r²SCAN+SOC predicts that tantalum at the zirconium position (Ta_Zr) (site 2 of 3) in trigonal Zr₃W₃Al₂C₄ (space group P3m1) (1-in-12 replacement) has a density of electronic states g(E) within roughly 0.4 eV on either side of the Fermi level of 0.395 states/eV per atom.

DFT-PBEsol predicts that monoclinic Pd₃PtS₈ (space group C2/m) has a ΔE_f of -0.27 eV atom⁻¹.

SOGGA11 gives a neutral vacancy on the iron sublattice (V_Fe) in tetragonal Fe₂CoSnN (space group P4/mmm) (periodic cell with 30 atoms) a density of electronic states g(E) within roughly 0.4 eV on either side of the Fermi level of 0.994 states/eV per atom, an electron spin polarization in an energy window around E_F of -8.78 %, a total spin magnetic moment of the cell of 14.49 μB and a largest local magnetic moment (spin contribution) of 1.308 μB.

r²SCAN+D3(BJ) gives monoclinic Ta₂NbW₄ (space group Cm) a density of electronic states g(E) within roughly 0.4 eV on either side of the Fermi level of 0.627 states/eV per atom.

DFT-HSE06 predicts that gold at the zirconium position (Au_Zr) in tetragonal ZrO₂ (1-in-16 replacement) has a length of lattice vector a of 3.612 angstrom, a c-axis length of 5.247 angstrom, a doped-site bond distance d_avg, averaged over the 4 nearest neighbours of 1.990 angstrom and a per-atom volume change ΔV/V_0 of 2.124 %.

MACE-MPA-0 (machine-learned potential) predicts that tin at the vanadium position (Sn_V) in trigonal Ta₅VCN₅ (space group P3m1) (1-in-4 replacement) has a ΔE_sub of 4.10 eV.

DFT-HSE06 gives the (100) surface of GaAl4N2P3 (space group I-4m2) (3.6 Å film) a calculated min. direct gap of 2.091 eV.

DFT-PBEsol gives a (101̄0)-oriented surface of hexagonal Mg₃Pt₂PdGa₃ (space group P6̄2m) (12.0 Å thick layer) (remark: doubtful) a density of electronic states g(E) within roughly 0.2 eV on either side of the Fermi level of 0.391 states/eV per atom.